Crystal; Space group; System; Theory; Result
NaMnSi2O6; C2/c; (001) surface, 10.4 Å film; r2SCAN+rVV10; WF 6.5 eV
Se; P212121; neutral Li interstitial, 32-atom cell; DFT (r2SCAN); "total spin moment ms of the cell 1 μB; largest single-site spin moment (m_max) 0.241 μB"
plattnerite (lead dioxide); -; W incorporated on the Pb sublattice, 1 in 8; vdW-DF3-opt2; calculated gap between the highest occupied and lowest unoccupied levels 0.000 eV
InCrGaF6; C2, #5; neutral H interstitial defect, 27-atom cell; DD-r2SCANH; "calculated largest gap near EF 5.619 eV; calculated gap between the highest occupied and lowest unoccupied levels 5.619 eV; total spin moment ms of the cell 11 μB; largest single-site spin moment (m_max) 3.342 μB"